First-principles data

DFT-HSE06 gives TaCeBa2O6 [C2/m] a theoretical minimum direct band gap of 2.53 eV.
DFT-r2SCAN predicts that Gd5As2O10Cl [C2/m] has a hole mass mh at 13 degrees from [10−1] of 3.9 mₑ, a hole mass mh at 7 degrees from [101] of 6.6 mₑ and a b-axis hole effective mass of 11 mₑ.
DFT-r2SCAN predicts that CaTaRu2 [P4/mmm] has an E_f of -0.2 eV per atom.
r²SCAN+U gives Co7Sb2O12 [C2] a shortest Co–O bond length of 1.91 angstrom and a shortest Sb–O bond length of 1.96 angstrom.
r²SCAN+U gives PuLiCs2I5 [Cmc2_1] a zz component of the Li electric-field-gradient tensor in its principal axis system of 0.086 ×10²¹ V/m², a quadrupole asymmetry parameter for lithium of 0.56, a Li quadrupolar coupling constant CQ (absolute value) of 0.083 MHz and a highest Li NQR frequency of 0.044 MHz.
r²SCAN+rVV10 predicts that C6H7NO6S2 [P-1] has a me* at 10° from the (010) plane normal of 2.9 mₑ, an electron effective mass along a direction 15° from [100] of 6.2 mₑ and an effective mass mn* for electrons 19° away from [101] of 15 mₑ.
r²SCAN shifted to the HSE06 gap predicts that Cd2CN2F2 [C2/m] has a long-wavelength refractive index of 1.79, an electronic dielectric constant of 3.19, a n at 589 nm of 1.82, a birefringence Δn at long wavelengths of 0.385, a 589 nm birefringence of 0.426 and an Abbe number of 32.
r²SCAN+rVV10 gives Rh2CaBaGe2 [P4mm] (remark: metallic, and in good metals electrons carry most of the heat) an electronic part of the thermal conductivity (WF law, r2SCAN, 300 K) of 17 W/mK, a B/G ratio of 1.34, a longitudinal wave speed cL of 3.59 km/s, a transverse speed of sound of 2.19 km/s, an average speed of sound of 2.42 km/s, a Debye temperature of 250 K and a minimum lattice thermal conductivity κ_min of 0.54 W/mK.
r²SCAN+rVV10 predicts that Nb3CoTe8 [P-6m2] has an ωp of 2.13 eV, an rms band velocity at the Fermi level of 3.12 ×10⁵ m/s, a resistivity–mean free path product (ρλ) of 36.6 ×10⁻¹⁶ Ω m², an ωp,min of 0.72 eV, a largest intraband plasma frequency of 2.56 eV and a resistivity scaling figure of merit ρλ for the best axis of 25.3 ×10⁻¹⁶ Ω m².
DFT-r2SCAN predicts that GaZn7Pt4 [P-1] has an average atomic basin volume of platinum from Bader analysis of 20.1 Å^3, an average atomic basin volume of zinc from Bader analysis of 12.0 Å^3 and an average atomic basin volume of gallium from Bader analysis of 13.8 Å^3.
DFT-r2SCAN gives CdMgLaGe2 [I-4m2] an average La Bader charge of 1.47 e, an average Mg Bader charge of 1.53 e, an average Cd Bader charge of -0.33 e and an average Ge Bader charge of -1.34 e.
DFT-r2SCAN gives the 193Ir Mössbauer spectrum of La3Ir2Zn [Pnma] an average Mössbauer isomer shift (IS) referenced to iridium metal of 2.30 mm/s.
DFT-r2SCAN predicts that NiY2 [Pnma] has a wavelength of the dip in reflectivity of 440 nm and a reflectance at the dip of 43 %.
DFT-r2SCAN predicts that ZrHfCSb [P-3m1] has an abs. cross section per particle volume (small sphere in water, 400–700 nm) of 17 μm²/μm³ and an abs. cross section per particle volume (small sphere in water, 700–1350 nm) of 5.6 μm²/μm³.
DFT-r2SCAN predicts that Sc3ZnO [Pm-3m] has a shear modulus of 83.1 GPa, a tensile modulus of 199 GPa, a ν of 0.20, a D_calc of 4.37 g/cm³, a modulus of hydrostatic compression of 109 GPa and a universal elastic anisotropy index of 0.00.
DFT-r2SCAN predicts that Y5SeS5 [C2/m] has a shortest Y–S bond length of 2.69 angstrom and a shortest Y–Se bond length of 2.78 angstrom.
DFT-r2SCAN predicts that GaWNb6 [Pm-3] has a g(EF) of 0.66 per eV per atom.
DFT-r2SCAN gives Ca6Si5N2 [Pmmn] an E_f of -0.8 eV per atom.
DFT-r2SCAN gives ScAsS [P4/nmm] an E_f of -1.5 eV per atom.
DFT-r2SCAN gives In3Ag2PdY3 [P-62m] an In 5s electron count per atom (filled states) of 1.2, an occupied In 5s band center relative to the Fermi level of -5.83 eV, an In 5p electron count per atom (filled states) of 2.4 and an occupied In 5p band center relative to the Fermi level of -2.31 eV.
DFT-r2SCAN gives Al2ZnHf3 [P4/mmm] an interband contribution to ε2 at 3 eV of 15 and an interband contribution to ε2 at 5 eV of 9.4.
r²SCAN+rVV10 gives NaGeSe2 [P2/m] a theoretical energy band gap of 0.6 eV.
DFT-r2SCAN gives Bi6VO12 [R-3] a CIELAB lightness L* of 64, an a* of -9, a CIELAB b* of 24 and a chroma in the CIE L*a*b* colour space of 25.
DFT-r2SCAN predicts that ZnAgPd2Sc4 [R-3m] has a zz component of the Pd electric-field-gradient tensor in its principal axis system of 0.13 ×10²¹ V/m², a quadrupole asymmetry parameter for palladium of 0.00, a Pd quadrupolar coupling constant CQ (absolute value) of 2.11 MHz, a highest Pd NQR frequency of 0.633 MHz, a zz component of the Ag electric-field-gradient tensor in its principal axis system of -0.69 ×10²¹ V/m² and a quadrupole asymmetry parameter for silver of 0.00.
r²SCAN+rVV10 gives C12H22IPSi [P21] a zz component of the Si electric-field-gradient tensor in its principal axis system of 1.95 ×10²¹ V/m², a quadrupole asymmetry parameter for silicon of 0.39, a zz component of the P electric-field-gradient tensor in its principal axis system of 0.73 ×10²¹ V/m², a quadrupole asymmetry parameter for phosphorus of 0.85, a zz component of the I electric-field-gradient tensor in its principal axis system of -2.64 ×10²¹ V/m² and a quadrupole asymmetry parameter for iodine of 0.29.
DFT-r2SCAN predicts that Cu3GeS4 [Pmn2_1] has a real relative permittivity (n² − k²) at 633 nm of 6.1 and an Im(ε) at 633 nm of 0.67.
r²SCAN shifted to the HSE06 gap gives Cu3Mo2O8(OH)2 [P-1] an index of refraction at 41° to the b-axis for a wavelength of 589 nm of 1.96, a refractive index at 589 nm in a direction 33° from the a axis of 2.00 and an index of refraction at 589 nm for light polarized 35° from the c-axis of 2.05.
r²SCAN+rVV10 shifted to the HSE06 gap predicts that C14H14O2S2 [C2/c] has a threshold energy for direct absorption of 1 per micrometer of 4.00 eV, a theoretical absorption onset relative to the band gap of 0.04 eV, a threshold energy for direct absorption of 10 per micrometer of 4.04 eV, a direct absorption coefficient at 589 nm of 0.00 per μm and a η_max of an ideal 0.5 μm thick solar cell (direct transitions only) of 0.0 %.
DFT-r2SCAN predicts that Al2NbHf3C2 [P3m1] has a real relative permittivity (n² − k²) at 633 nm of 3.9 and an Im(ε) at 633 nm of 16.
DFT-r2SCAN gives Zn5PtPd2 [I4/mmm] an E_f of -0.5 eV per atom.
DFT-HSE06 predicts that Ba3InHf2O9 [P-3m1] has a theoretical energy band gap of 0.0 eV.
DFT-r2SCAN predicts that Zn4Ag5Cu2 [C2/m] has a CIELAB lightness L* of 91, an a* of -1, a CIELAB b* of 11 and a chroma in the CIE L*a*b* colour space of 11.